A Coᵢ center in m-HfO₂ (charge +2, spin 1/2, about Ci symmetry, nucleus: O with 1 Co at 1.89 Å and 3 Hf at 2.15 to 2.22 Å, 1.89 Å from the atom with the most spin, mean of 2 alike) was studied in HSE06, where its principal component of A(¹⁷O) with the smallest absolute value equals -0.87 MHz, its intermediate-magnitude principal value of the ¹⁷O hyperfine tensor equals -1.57 MHz, its oxygen-17 hyperfine interaction tensor eigenvalue farthest from zero equals 4.78 MHz and its A_iso^core(¹⁷O) equals -2.85 MHz.